Calculated properties

crystal & space group & system & theory & result \\
\hline
monoclinic Mo$_{4}$S$_{3}$Se$_{5}$ & Pm & +0.5% [100] uniaxial strain & HSE06@PBE & calculated energy band gap 1.18 eV \\
orthorhombic Cs$_{2}$Te$_{3}$ & Cmc2$_{1}$ & - & DFT (PBEsol) & lattice parameter along the a axis 8.344 Å; unit-cell edge length b 12.20 Å; unit cell dimension c 8.373 Å; mass per unit volume 5.057 g cm⁻³; average nearest-neighbor distance ⟨d$_{NN}$⟩ 3.215 Å \\
cubic Al$_{3}$InP$_{4}$ & P$\bar{4}$3m & P$\bar{4}$3m ordered phase & GFN1-xTB (tight binding) & average volume per atom 22.6 Å³/atom \\
orthorhombic NaScHf$_{2}$O$_{6}$ & Pmm2 & at p = 4.5 GPa & vdW-DF2 & average volume per atom 13.9 Å³/atom \\